{"compound": "O vacancy near the interface of amorphous SiO2 on monolayer MoS2", "system": "2.5 Å into the amorphous SiO2 from interface 1, total charge 0, reaction: Si-Si + HCl → Si-Cl + H-Si", "method": "HISS", "remark": "one path at one site in one model; not checked against measurements", "ΔEIS vs. neutral site + HCl(g) [eV]": -0.21, "ETS relative to neutral site + HCl(g) [eV]": 0.83, "final-state energy, EFS, with the bare neutral site and HCl in the gas phase as the energy zero [eV]": -2.40}